DFT results

## gas-phase reaction HfCp(OEt)3 → HfCp(OEt)2 + OEt
ωB97M(2)//PBE0-D3(BJ) results
remark: not checked against measurements
bond dissociation enthalpy at 298 K: 470.1 kJ/mol

## β-Ga2O3, Cr_Ga, gallium site having 6 oxygen neighbours, mean distance 2.00 Å, excess of spin-up over spin-down worth 1 μB at charge +2 and 2 μB at charge +1, charge +2 relaxed to a metastable form
HSE06 hybrid DFT results
remark: may be a broken-symmetry spin state; the host also self-traps holes; such energies were too low in their lab check
vertical photoionization energy (hole release from charge +2): 1.56 eV

## cyclo[C(CH2CH3)(SiI2)CHCHCHCH] adsorbed on Si-terminated IrSi(011) (axes b < a < c)
rev-vdW-DF2 results
net Bader charge on the adsorbate: -0.74 e
work function change on adsorption (one adsorbate per 1.57 nm²): -0.49 eV
highest harmonic wavenumber of the adsorbate: 3090 cm-1

## Ru(0001)-(2×2)-O (0.25 ML, hcp sites) after adsorption of 7.9 Cl/nm², reaction 1/2 Cl2(g) → Cl(surface), 1.01 nm² surface cell
rev-vdW-DF2//r2SCAN+rVV10 results
remark: r2SCAN+rVV10 missed its lab check
mean reaction energy (from zero up to this coverage): -1.87 eV
mean reaction energy (from 4.0 per nm² up to this coverage): -1.63 eV

## bare (100) face of TiN vs. amorphous SiO2 with 4.1 OH per nm², initial uptake of W(CO)6 after the inhibitor (dimethylamino)trimethylsilane (100 Pa; a layer with a one-molecule gap in each cell wherever it stays), P_prec = 10 Pa
transition-state theory on r2SCAN+rVV10 (no better than guessing on published processes) results
remark: this method missed its lab check on sticking probabilities; first steps on ideal surfaces, not a film's selectivity; one patch of a glass that a learned potential made; the slab has a lower form; this approach missed its lab check on selectivity; uptake on SiO2 is rough
log10 of the uptake rate on TiN(100) over that on SiO2 (150 °C): 18.2

## adsorbed Pt(CH3)2(CO) on the Si-terminated (011) facet of PtSi (axes chosen so that b < a < c)
RPBE//rev-vdW-DF2 results
remark: the same calculation in rev-vdW-DF2 missed its lab check; some starts fell apart, so it may be short-lived
formation energy (against Pt(s), CH4(g), H2O(g) and H2(g)): 3.50 eV

## SiO2/Si(110) stack, Si atom (bonded to 2 O at 1.64 to 1.67 Å and 2 Si at 2.33 to 2.38 Å; 2.4 Å from the defect's centre; 0.8 Å into the Si from the interface) at a Si vacancy (charge -1; spin moment 1 μB; 1.0 Å into the Si from the interface) in a stack
HSE06 ΔSCF results
remark: atoms' shifts narrowly missed their lab check; one small model of the interface; the mean of any spin-split line; the frozen core made Si's shifts 12% too large in test molecules
core-level Si 2p binding-energy shift (relative to the same atom without the defect): 0.69 eV

## the gas-phase ion-pair formation e⁻ + BiF3 → BiF2⁺ + F⁻ + e⁻
r2SCAN-D4//ωB97X-D3(BJ) results
remark: not checked against measurements
thermochemical threshold energy at 0 K: 9.90 eV

## low-density amorphous structure of InGaZnO4 at 4.75 grams per cubic centimetre, O atom (bonded to 2 Ga and 1 Zn; 2.74 Å from the defect) at interstitial H (charge -1; as a hydroxyl; nearest metals Ga at 2.3 Å, In at 2.6 Å, Zn at 3.0 Å, Ga at 3.1 Å and In at 3.1 Å)
r2SCAN meta-GGA results
remark: not checked against measurements; a learned potential made the glass; metals trap two of the electrons, and in HSE06 such forms are almost never as stable as charge +1; without the cell's charged background, about 0.2 eV higher per unit of positive charge; with the core hole its sign may differ
initial-state O 1s binding-energy shift (relative to its element's mean in the defect-free film): 0.03 eV
initial-state O 1s binding-energy shift (relative to the same atom without the defect): -0.14 eV

## the aqueous cleavage of the B-O bond of B(OH)2-OB(OH)2 (a cluster model of B2O3) by HF with H3O⁺, 3 further explicit waters, etchant at 1 mol/L, its parts already together, associative path
ωB97M-V/SMD//B3LYP-D4 results
remark: this method missed its lab check
electronic energy of the product complex relative to the separated reactants: -51.9 kJ/mol

## clean W(110), Al atom (in CH3Al; bonded to C, and to 4 W of the surface) of reacted AlMe3 (split into CH3Al (on W) and 2 × CH3 (on W)), at a coverage of 0.88/nm²
r2SCAN ΔSCF on r2SCAN+rVV10 geometries results
remark: its lab check passed, but had no case like this; its calibration, in a metal, may not carry over; other products may be lower
core-level Al 2p3/2 binding energy (from the Fermi level, calibrated to one measured line): 71.83 eV

## V_O defect in the interface region of a-HfO2 on a-InGaZn4O7, a-HfO2 side of interface 1, d = 0.2 Å
HISS results
remark: one site in one model; one charge is only metastable; the defect moves or rebonds away from this site; includes a wider rearrangement of the stack; a lower structure may be missing; the same calculation in HSE06 missed its lab check
transition level above valence band of amorphous InGaZn4O7 (+2/+1): 6.03 eV

## amorphous indium zinc oxide with an atomic In:Zn ratio of 1:2, Zn atom (bonded to 5 O at 2.00 to 2.33 Å), sample 1, generated by quenching, no defect introduced
LAK on r2SCAN geometries results
remark: such values missed their lab check; a learned potential made the glass
quadrupole coupling C_Q of ⁶⁷Zn: 22.7 MHz

## ZrB2 (P6/mmm), Cu-on-B substitution, chemical potentials bounded by the elemental phases or spontaneous vacancy formation, competing compounds not considered
r2SCAN meta-GGA results
remark: not checked against measurements; may not be converged with the cell's size
solution energy (Zr-rich, Cu from bulk Cu): 0.78 eV
solution energy (B-rich, Cu from bulk Cu): 2.38 eV

## c-Si, (V_Si–Li_i) defect complex, charge +1, spin 1, about Cs symmetry, nucleus: Si with 4 Si at 2.35 to 2.36 Å, 3.65 Å from the atom with the most spin, mean of 2 alike
HSE06 hybrid DFT results
remark: the isotropic part lacks core polarization
isotropic ²⁹Si hyperfine coupling a: -8.35 MHz
axial ²⁹Si hyperfine coupling b (A∥ = a + 2b): -2.31 MHz

## a-In–Ga–Zn–O with cation ratio In:Ga:Zn = 3:1:2, Zn atom (bonded to 5 O at 1.96 to 2.32 Å), sample 7, generated by quenching, no defect introduced
LAK on r2SCAN geometries results
remark: such values missed their lab check; a learned potential made the glass
quadrupole coupling C_Q of ⁶⁷Zn: -16.9 MHz

## clean C54-TiSi2(001) surface, reaction Ru(dmpd)2 → C14H21Ru* + H* (by C-H scission; Ru(dmpd)2 = bis(2,4-dimethylpentadienyl)ruthenium), 1.57 nm² supercell
optB88-vdW//r2SCAN+rVV10 results
remark: r2SCAN+rVV10 missed its lab check on barriers; a higher saddle may lie on the way; crowded by its periodic images; includes a rearrangement of the surface; other bonds change too; the adsorbed molecule has a nearly broken bond; the slab has a lower form
activation barrier (from the adsorbed state): 1.31 eV

## Co replacing Zn at the 180° (21-30) DW in wurtzite-phase ZnO, stepped IDB* (a kink each 2½ cells), propagating through movement of those kinks, net defect charge 0, one defect in each 89 Å² of wall
r2SCAN+rVV10 results
shortest bond of Co (at its best place at the wall): 1.95 Å
Bader charge of Co (at its best place at the wall): 1.28 e
magnetic moment of Co (at its best place at the wall): 2.60 μB
shortest bond of Co (in its preferred domain): 1.97 Å
Bader charge of Co (in its preferred domain): 1.28 e
magnetic moment of Co (in its preferred domain): 2.60 μB

## Si dangling bond (backed by three N) near the interface of SiO2 on Si3N4, a-Si3N4 side of interface 1, d = 2.0 Å
r2SCAN meta-GGA results
remark: one site in one model; the same calculation in HSE06 missed its lab check
effective correlation energy U (charge 0): 1.79 eV

## hydrogen interstitial (H_i) in amorphous Ga-Zn oxide with Ga:Zn = 1:5, 150-atom model no. 1
HSE06 + transition-state theory with r2SCAN prefactors results
remark: a learned potential made the glass; the activation energy is too high, to judge by measurements
log10 of the defect's diffusivity in cm²/s (charge +1, at 100 °C): -19.8
log10 of the defect's diffusivity in cm²/s (charge +1, at 200 °C): -15.7
log10 of the defect's diffusivity in cm²/s (charge +1, at 300 °C): -13.1
log10 of the defect's diffusivity in cm²/s (charge +1, at 400 °C): -11.2

## Ni(CH2CHCH)Cp adsorbed on Al/Ni-terminated NiAl(110)
rev-vdW-DF2 results
shortest bond from adsorbate Ni to surface Ni: 2.39 Å
shortest bond from adsorbate Ni to surface Al: 2.63 Å
shortest bond from adsorbate C to surface Ni: 1.99 Å
shortest bond from adsorbate C to surface Al: 2.24 Å
longest Ni-C bond length within the adsorbate: 2.16 Å
longest C-C bond length within the adsorbate: 1.46 Å

## gaseous TaCl3Br2, name: dibromotrichlorotantalum
ωB97X-D3(BJ) results
smallest Cl-Ta-Cl angle: 90 degrees
largest Cl-Ta-Cl angle: 180 degrees

## Ruddlesden-Popper Sr2TiO4 with 1 Pb for Sr in 4 formula units, stress-free, space group Cm, the ideal Ruddlesden-Popper cell's axes a ≤ b
DFT-LDA results
remark: not checked against measurements; the cell is polar, so this may be a frozen ferroelectric's response; includes local shifts around the defects
ionic polarization from formal charges: 4.1 μC/cm²

## oxygen vacancy near the interface of nitridation-treated SiO2 on the polar surfaces of 4H-SiC, 4.3 Å into the amorphous SiO2 from interface 2, the C face, (000-1), of 4H-SiC against nitrided SiO2, at a site bonded to 2 Si, Fermi level at the VBM of 4H-SiC, against O2 molecules
HISS results
remark: one site in one model; not checked against measurements
formation energy (charge +1): 6.48 eV
formation energy (charge 0): 6.16 eV

## nitrogen incorporated in place of oxygen in an amorphous oxide of In, Ga and Zn in the atomic ratio 1:4:1, on a threefold O site with Ga (1.87, 2.10 Å) and In (2.18 Å) neighbors in the defect-free host, Fermi energy at the conduction band edge, with respect to ½N2 and ½O2
DD-PBE0 results
remark: a learned potential made the glass; not checked against measurements, and a related check on crystals missed; a single hole may be bound too weakly; one site in one model
formation energy (charge 0): 4.26 eV

## a-Si3N4 surface bearing 4.3 NH2 groups and 4.3 NH groups per nm², reaction N-H* + MoO2Cl2 → N-MoO2Cl* + HCl at a full inhibitor layer of CF3C2H4SH (bound by CF3C2H4SH + NH2* → C3H4SF3* + NH3; 3.4 per nm²), supercell area 1.16 nm², p_gas = 10 Pa
transition-state theory on ωB97M-V//r2SCAN+rVV10 results
remark: not checked against measurements; an unconfirmed saddle; its edge-sharing tetrahedra may be unusually reactive; one patch of a glass that a learned potential made; the slab has a lower form; with estimated vibrations
log10 of the rate constant of the reaction from the adsorbed state in s⁻¹ (400 °C): 0.8

## theta-Al2O3 (C2/m), (V_Al–V_O) defect complex, charge -2, spin 1/2, on the Al site with 4 O at a mean 1.77 Å and the O site with 3 Al at a mean 1.83 Å, about Cs symmetry, nucleus: Al with 6 O at 1.84 to 1.96 Å, part of the defect, 4.75 Å from the atom with the most spin
HSE06 hybrid DFT results
remark: the isotropic part lacks core polarization
isotropic ²⁷Al hyperfine coupling a: -0.41 MHz
axial ²⁷Al hyperfine coupling b (A∥ = a + 2b): 0.28 MHz

## the gas-phase dissociation HfF3 → HfF2 + F
PBE0-D3(BJ)//ωB97X-D3(BJ) results
remark: not checked against measurements; the spin-orbit correction may lower a closed shell slightly too much
bond dissociation energy at 0 K: 6.75 eV

## LuCuAs2 (P4/nmm), r2SCAN structure
r2SCAN meta-GGA results
mean Fermi velocity: 11.9 ×10⁵ m/s

## the gas-phase ion-pair formation e⁻ + SnH3Br → SnH3⁺ + Br⁻ + e⁻
PBE0-D3(BJ)//ωB97X-D3(BJ) results
remark: not checked against measurements
thermochemical threshold energy at 0 K: 7.76 eV

## reaction of Si(NH2)2(OH)-NHSiH3 (Si3N4 cluster model) with two HF in water to break the Si–N bond, 1 M pre-complexed etchant, +3 explicit H2O, associative route, alternative to the lowest route found
r2SCAN-D4/SMD//B3LYP-D4 results
remark: this method missed its lab check; ωB97M-V's Si-N barriers are far below those from measured etch rates
Gibbs energy barrier at 25 °C (largest rise from the reactants or any minimum reached first): 52.7 kJ/mol

## aqueous cleavage of the B-N bond of B(OH)2-NHB(NH2)2 (a cluster model of boron nitride) by F⁻, 3 added explicit waters, c(etchant) = 1 mol/L, associative path instead of the lowest path located
r2SCAN-D4/SMD//B3LYP-D4 results
remark: this method missed its lab check
Gibbs energy barrier at 25 °C (largest rise from the reactants or any minimum reached first): 71.4 kJ/mol